Within r2SCAN+rVV10, a film of cubic Au(111) on triclinic Te3SeO8(001) is found to have a minimum interfacial distance of 2.74 angstrom and an interface dipole potential step ΔV of 0.74 eV.
a film of rhombohedral YOF(0001) on 1L HfSe2 was studied in r2SCAN+rVV10 (remark: this method missed its lab check), where its bulk static εzz of the film material (z along the film normal) equals 11.3 and its bulk high-frequency dielectric constant of the film material along the film normal equals 3.11.